Simulation summary

| Compound | Case | Functional | Remark | Infrared intensity (per cell, field normal to the surface) [km/mol] |
|---|---|---|---|---|
| α-cristobalite SiO₂(101) surface with 4.9 single silanol groups per nm² | band of the skeletal bend at Si bonded to two C, N and O (mixed with the Si-N stretch of N bonded to two C and Si; skeletal bend at N bonded to two C and Si; one mode per cell) at the reacting site after the step O-H* + SiMe3(NC4H8) → O-SiMe2(NC4H8)* + CH4, 1.6 nm² surface cell | rev-vdW-DF2 | not checked against measurements; the product may have lower forms; less sure, as it couples to atoms that were held | 15 |